Computed values

HSE gives KGa3Cl8 in C2/m a theoretical smallest valence-to-conduction band separation at the same k-point of 5.14 eV and a theoretical electronic band gap E$_{g}$ with SOC included of 5.06 eV.